Simulation summary

| formula | symmetry | system | method | remark | result | measured |
|---|---|---|---|---|---|---|
| Ta₃TiCN₃ | No. 99 | - | DFT-PBEsol | - | E_form -1.2 eV/atom | - |
| FeLa2TiO6 | P21/c | - | DFT-HSE06 | - | calculated energy band gap 2.3 eV | - |
| HfTiSi | No. 69 | - | PET-OMat-S (machine-learned potential) | - | lowest zone-center optical phonon frequency (negative if imaginary) 112.5 cm^-1 | - |
| LiFeF₆ | No. 148 | - | DFT-PBEsol | - | lowest zone-center optical phonon frequency (negative if imaginary) 81.71 cm^-1 | - |
| GaInS₂ | No. 160 | - | DFT-r2SCAN | - | elastic stiffness c13 10.65 GPa; elastic stiffness c33 13.65 GPa; elastic stiffness c44 7.90 GPa; Poisson's ratio νH in the Hill approximation 0.259; longitudinal wave velocity of the polycrystalline aggregate 3.004 km s⁻¹; transverse elastic wave velocity in the polycrystal 1.714 km s⁻¹ | - |
| tetragonal scheelite bismuth vanadium tetraoxide | No. 88 | -1% equibiaxial strain in (001) | DFT-r2SCAN | - | lowest zone-center optical phonon frequency (negative if imaginary) 63.44 cm^-1; ε∞ (isotropic average) 6.454; n∞ (orientational average) 2.541; double refraction (ne − no) -0.208 | unstrained BiVO4 (phase not stated): refractive index 2.45 (at 670 nm, mean index) |
| Ga₄PAs₂Sb | No. 82 | - | DFT-PBEsol | - | me* 0.03 mₑ | - |
| MoW3S4Se4 | P1 | - | PET-MAD-S 1.6+D3(BJ) (machine-learned potential) | - | volume per atom 19 Å3/atom | - |
| Ca₃PbGa₄O₁₀ | No. 1 | - | WC | - | calculated energy band gap 1.9 eV | - |
| Ga2In2AlN5 | R-3m | - | DFT-PBEsol | - | elastic stiffness c33 458.5 GPa; elastic stiffness c44 110.4 GPa; Poisson's ratio νH in the Hill approximation 0.266; longitudinal wave velocity of the polycrystalline aggregate 7.035 km s⁻¹; transverse elastic wave velocity in the polycrystal 3.975 km s⁻¹; Debye temperature derived from elastic moduli 602.5 K | - |
| Hg2Zn3Se4Te | R3m | at 6 GPa | r²SCANh | - | volume per atom 24 Å3/atom | - |
| TiNbGaAl | No. 47 | -2% equibiaxial strain in (100) | DFT-HSE06 | doubtful: the k-mesh, or the interpolation on it, may be too coarse | electronic DOS in a window of about ±0.2 eV centered on the Fermi energy 0.376 states/eV per atom | - |
| Ti₃TaMoAl | No. 139 | - | PET-MAD-S 1.6 (machine-learned potential) | - | polycrystalline shear modulus in the Voigt-Reuss-Hill approximation 27.10 GPa; modulus of elasticity (Hill average) 76.11 GPa; elastic stiffness c11 198.7 GPa; elastic stiffness c12 84.80 GPa; elastic stiffness c13 113.5 GPa; elastic stiffness c33 170.7 GPa | - |
| Al₅PAs₄ | No. 119 | - | PET-OMAD-S+D3(BJ) (machine-learned potential) | without LO-TO splitting | top zone-centre optical mode 442 cm^-1 | - |
| ScCoNi2B2 | Cccm | - | LDA (VWN) | doubtful: it includes the strain energy of another functional's geometry | ΔH_mix relative to ScCo₃B₂ (P6/mmm) and ScNi₃B₂ (P6/mmm) -19.45 meV atom⁻¹ | - |
| Au₃Cu₅ | No. 65 | +2.4% equibiaxial strain in (001) | HISS+SOC | - | electronic DOS in a window of about ±0.2 eV centered on the Fermi energy 0.187 states/eV per atom; ΔE vs. the undeformed cell 5.450 meV atom⁻¹; average in-plane stress (tensile positive) 2.634 GPa | - |